Calculated properties

Q: What does DFT-r2SCAN give for monoclinic BaCaAlF₇ (space group P2/c, no. 13) (at a temperature of 300 K)?
A: The frequency below which phonons contribute 50% of κL in 100 nm grains is 51 1/cm and the frequency below which phonons contribute 90% of κL in 100 nm grains is 211 1/cm.

Task: estimate the r²SCAN+U result for heterosite iron(III) phosphate (at a temperature of 600 K).
Answer: frequency below which phonons contribute 50% of κL in 100 nm grains 87 1/cm and frequency below which phonons contribute 90% of κL in 100 nm grains 242 1/cm

Q: What does DFT-r2SCAN give for Ca3Al2(SeO3)6 (space group R-3c) (at 600 K)?
A: The frequency below which phonons contribute 50% of κL in 100 nm grains is 52 1/cm and the frequency below which phonons contribute 90% of κL in 100 nm grains is 125 1/cm.

Q: What does DFT-r2SCAN give for monoclinic Cu₂(AsO₄)Cl (space group P2₁/m, no. 11) (at a temperature of 600 K)?
A: The frequency below which phonons contribute 50% of κL in 100 nm grains is 58 1/cm and the frequency below which phonons contribute 90% of κL in 100 nm grains is 220 1/cm.